Computed values

RuCo2Ni2(100) (C2/m, #12), 3.6 Å thin film; DFT (PBEsol); density of states within about 0.2 eV of the Fermi level 1.508 states/eV per atom; spin polarisation near the Fermi level -51.32 %; largest spin moment on one atom 1.700 μB
Cs2MgMnF6 (P4/mmm, #123); HSE06 hybrid DFT; largest spin moment on one atom 4.294 μB
Zr3Al2O(001) (P4132, #213), 7.3 Å thin film; r2SCAN+rVV10; density of states within about 0.2 eV of the Fermi level 0.624 states/eV per atom
MgLa2CoC (P4/mmm, #123), neutral Co vacancy, cell size N_atoms = 30; r2SCAN meta-GGA; density of states within about 0.4 eV of the Fermi level 0.693 states/eV per atom
CdHgSSe (Pmn21, #31), neutral S vacancy, cell size N_atoms = 32; r2SCAN meta-GGA; calculated widest gap near the Fermi level 1.085 eV; calculated gap between filled and empty levels 1.085 eV
Ba4SbS2(110) (Cmcm, #63), 8.9 Å thin film; BEEF-vdW (remark: doubtful: the gap is so narrow that the bands may be crossed or inverted); calculated smallest direct gap 0.104 eV
LaAs2 (P21/c); N12-SX; calculated smallest direct gap 1.234 eV
Pb3SeTe2 (Immm, #71), Cl replacing Te, 25% Cl-doped; HSE06 hybrid DFT; calculated widest gap near the Fermi level 0.670 eV; calculated gap between filled and empty levels 0.000 eV